{"formula": "hydroxylated (-111) surface of monoclinic HfO2 with 2.3 terminal and 2.3 bridging OH groups per nm²", "case": "surface O atom (bonded to 3 Hf, and to Hf of the adsorbate; 1.3 Å below the adsorbate-free surface's top heavy atom) beside the adsorbed product of the step O-Hf(NMe2)3* + O → O-Hf(NMe2)2(NMeCH2)* + OH (earlier: Hf(NMe2)4 binds at O-H and loses NMe2 as HNMe2), coverage 0.76 per nm²", "xc": "r²SCAN+rVV10", "remark": "the product may have lower forms", "length of the shortest oxygen–hafnium bond [Å]": 2.19, "maximum O–Hf bond length [Å]": 2.29, "distance from surface O to the bonded Hf atom of the adsorbate [Å]": 2.20}